Simulation summary

r2SCAN meta-GGA predicts that Na2LiIrH6 (space group P-3m1, No. 164) has a formation energy of -0.50 eV per atom.